{"compound": "LiNbO3-type ScFeO₃", "space_group": "R3c", "system": "neutral iron-on-scandium antisite (FeSc), 40 atoms per supercell", "method": "r2SCAN+rVV10", "total spin magnetic moment of the cell [μ_B]": 5, "highest spin moment of any atom [μ_B]": 4.036}
{"compound": "LiAg", "space_group": "I41/amd", "system": "(001) surface, 4.5 Å film", "method": "PET-MAD-S 1.6 (machine-learned potential)", "E_surf [J/m²]": 0.74}
{"compound": "Ag6 In1 Sn1", "space_group": "P4/mmm", "system": "mercury dopant on an indium site (HgIn), 1 of 4 replaced", "method": "r2SCAN", "D(E) averaged from about 0.4 eV below to about 0.4 eV above EF [states/eV per atom]": 0.292}
{"compound": "Hf2 S1 Se3", "space_group": "P3m1", "system": "bismuth dopant on a sulfur site (BiS), 1 of 4 replaced", "method": "PBEsol", "remark": "doubtful", "total spin magnetic moment of the cell [μ_B]": 0.444, "highest spin moment of any atom [μ_B]": 0.249}
{"compound": "As1 Ga2 N1", "space_group": "R3m", "system": "(112̄0) surface, 5.4 Å slab", "method": "PBE+D3(BJ)", "D(E) averaged from about 0.2 eV below to about 0.2 eV above EF [states/eV per atom]": 0.404}
{"compound": "2H-GaP", "system": "(101̄0) surface, 10.1 Å slab", "method": "PBE0@PBE", "IP [eV]": 6.04, "lab value": "GaP (F-43m): ionisation energy = 6.05 eV"}
{"compound": "C5 Ge1 Pb1 Si4 Sn1", "space_group": "Pm", "method": "PET-MAD-S 1.6 (machine-learned potential)", "bulk elastic modulus [GPa]": 144}
{"compound": "Ge1 Te1", "space_group": "Ibam", "system": "2D slab, 1L nanosheet", "method": "rev-vdW-DF2", "average distance from each atom to its closest neighbor [Å]": 2.777, "vertical distance between the top and bottom atoms [Å]": 3.514, "lattice parameter a [Å]": 4.031, "b-axis length [Å]": 10.45}
{"compound": "Cd3 S1 Se2", "space_group": "P3̄m1", "system": "aluminum dopant on a cadmium site (AlCd) (next to 6 Se), 1 of 12 replaced", "method": "PBE", "D(E) averaged from about 0.4 eV below to about 0.4 eV above EF [states/eV per atom]": 0.080}
{"compound": "Co8As3P", "space_group": "Pm", "method": "PET-OMat-S (machine-learned potential)", "average volume per atom [Å3/atom]": 11.8}
{"compound": "Pt1 S4 Se2 Sn2", "system": "phosphorus dopant on a selenium site (PSe) in a sheet, 1 of 6 replaced", "method": "PBE", "IP [eV]": 6.00}
{"compound": "MnP-type PdSi", "system": "(001) surface, 12.2 Å slab", "method": "LDA", "D(E) averaged from about 0.2 eV below to about 0.2 eV above EF [states/eV per atom]": 0.406}
{"compound": "Al1 Co2 Cu2", "space_group": "Imm2", "method": "rVV10", "net magnetic moment μ [Bohr magnetons per atom]": 0.50}
{"compound": "Hf2ZrNb2S10", "system": "Sb substituting for S (site 6 of 10) in a sheet, 10% Sb", "method": "LDA", "remark": "doubtful", "vacuum work function [eV]": 5.62}
{"compound": "Ni3 Ru1", "space_group": "Pmmn", "system": "(100) surface, 8.2 Å slab", "method": "PBE", "remark": "doubtful: it includes the strain energy of another functional's geometry", "E_surf [J/m²]": 1.93}
{"compound": "Al4 In1 N6 Sc1", "space_group": "Cm", "method": "PET-OMAD-S (machine-learned potential)", "Voigt–Reuss–Hill shear modulus [GPa]": 141.2, "polycrystalline Young's modulus (Hill) [GPa]": 351.5, "maximum zone-centre phonon frequency ω_max of the modelled cell [1/cm]": 758.2, "alloy formation enthalpy from the C2/m parent compounds Sc₅InN₆ and Al₅InN₆ [meV atom⁻¹]": 57.83}